Simulation summary

perovskite SrZrO3 with 1 Zr vacancy and 2 O vacancies in 8 formula units (lowest arrangement found, stress-free, space group P1, pseudocubic axes a ≤ b ≤ c) was studied in PBEsol on r2SCAN+rVV10 geometries (remark: not checked against measurements; the perovskite cell is partly reconstructed), where its mean Born effective charge Z*_aa of Sr equals 2.50 e, its bb component of the Born effective charge tensor averaged over Sr sites equals 2.45 e, its average dynamical effective charge of strontium in the c direction equals 2.48 e, its mean Born effective charge Z*_aa of Zr equals 5.25 e, its bb component of the Born effective charge tensor averaged over Zr sites equals 5.23 e and its average dynamical effective charge of zirconium in the c direction equals 5.03 e.